| compound | symmetry | case | functional | remark | result |
|---|---|---|---|---|---|
| amorphous 5:1:6 indium-gallium-zinc oxide | - | Zn atom (bonded to 4 O; 3.28 Å from the defect) at an O vacancy holding one H (charge -1; as H on metal; the missing O was bonded to 4 Zn; nearest metals Zn at 1.8 Å, Zn at 1.9 Å, Zn at 2.1 Å, Zn at 2.1 Å and Ga at 3.5 Å) | r2SCAN meta-GGA | not checked against measurements; a learned potential made the glass; it may ionize in a larger cell; metals trap two of the electrons, and in HSE06 such forms are almost never as stable as charge +1; without the cell's charged background, about 0.2 eV higher per unit of positive charge; with the core hole its sign may differ | initial-state Zn 1s binding energy relative to the average for zinc in the defect-free film -0.04 eV; initial-state contribution to the Zn 1s binding energy shift, referenced to the same atom with no defect present -0.23 eV |
| cubic scandium oxide | - | Y–vacancy pair moving on the Sc sublattice, path: the lowest for long-range travel along one line, charge -3 | DFT (PBEsol) | a rival form or path lies close; not checked against measurements | minimum eigenvalue of ΔP_ij = P_ij(saddle) − ⟨P_ij(ground state)⟩, averaged over orientations, P being the elastic dipole tensor (positive for expansion) -9.8 eV; intermediate principal component of the activation elastic dipole, saddle point minus orientation-averaged ground state (positive if it expands the crystal) 0.5 eV; highest principal value of the activation elastic dipole tensor (saddle point minus orientation-averaged ground state, positive for expansion) 11.1 eV |
| (Be, Zr)-codoped AlN in the rocksalt structure (8.33% and 8.33% of cation sites, respectively) | - | cell and ions relaxed to zero stress, single Al40Be4Zr4N48 SQS cell | DFT-LDA | not checked against measurements | lattice parameter a 4.069 Å |
| hydroxylated rutile SnO2(110) with surface densities of 4.7 terminal and 4.7 bridging OH per nm² | - | C atom (in C2H8NOSn; bonded to 3 H and N; one of 2 alike) of the adsorbed product of the step (O)2Sn(NMe2)2* + H2O → (O)2Sn(NMe2)(OH)* + HNMe2 (earlier: Sn(NMe2)4 binds at O-H and loses NMe2 as HNMe2, then the grafted group loses NMe2 as HNMe2 to another O-H), adsorbed at a surface density of 0.78 × 10¹⁴ per cm² | r2SCAN ΔSCF on r2SCAN+rVV10 geometries | its lab check passed, but had no case like this; one NMe2 had taken a further hydrogen beforehand, which the equation doesn't show; the product may have lower forms | C 1s core-level binding energy (CLBE, from the surface's pre-adsorption vacuum level, aligned to one measured peak) 291.30 eV |
| amorphous In-Ga oxide (In:Ga = 1:2) | - | O atom (bonded to 2 In and 2 Ga; 2.72 Å from the defect) at interstitial H (charge -1; as H on metal; nearest metals Ga at 1.6 Å, Ga at 1.8 Å, Ga at 2.9 Å, Ga at 3.1 Å and In at 3.2 Å) | r2SCAN meta-GGA | such values missed their lab check; a learned potential made the glass; usually not the lowest form at this charge; includes a lasting rearrangement of the glass | ¹⁷O QCC (C_Q) 2.98 MHz; asymmetry parameter η of the electric field gradient tensor 0.83 |
| gas-phase reaction Rh(Me-amd)3 + H2 → RhH(Me-amd)2 + HMe-amd | - | Me-amd: N,N'-dimethylacetamidinato | transition-state theory on r2SCAN-D4//PBE0-D3(BJ) | not checked against measurements; oxidative addition wasn't searched | base-10 logarithm of the per-molecule reaction rate in s⁻¹ at 400 °C and p(co-reactant) = 100 Pa -2.8 |
| non-crystalline Ga-Zn oxide of metal composition Ga:Zn = 1:1 | - | O atom (bonded to 2 Ga and 2 Zn; 3.86 Å from the defect) at interstitial H (charge +1; as a hydroxyl; nearest metals Ga at 2.3 Å, Ga at 2.3 Å, Zn at 2.4 Å, Ga at 2.7 Å and Zn at 3.0 Å) | r2SCAN meta-GGA | not checked against measurements; a learned potential made the glass; includes a lasting rearrangement of the glass; without the cell's charged background, about 0.2 eV higher per unit of positive charge; with the core hole its sign may differ | initial-state O 1s binding energy relative to the average for oxygen in the defect-free film 0.30 eV; initial-state contribution to the O 1s binding energy shift, referenced to the same atom with no defect present 0.47 eV |
| monoclinic HfO2 | P21/c | Ti on Hf's site next to a vacancy of O, in its lowest form at each charge | r2SCAN meta-GGA | not checked against measurements | relaxation volume (charge state +1, electron reservoir at the VBM) -4.2 Å^3; Ω_rel for q = +1 with E_F at the conduction-band minimum -3.3 Å^3 |